Simulation summary

| Compound | Theory | Remark | Shortest bond from adsorbate Pt to surface Si [Å] | Shortest bond from adsorbate Pt to surface Pt [Å] | Shortest bond from adsorbate C to surface Si [Å] | Shortest bond from adsorbate Cl to surface Pt [Å] | Longest Pt-C bond length within the adsorbate [Å] | Longest C-O bond length within the adsorbate [Å] |
|---|---|---|---|---|---|---|---|---|
| PtCl2(CO)2(ads) on PtSi(011) (b < a < c setting) with outermost Si layer | rev-vdW-DF2 | a pose with a barely broken bond is lower; some starts fell apart, so it may be short-lived | 2.43 | 2.78 | 1.93 | 2.66 | 2.09 | 1.19 |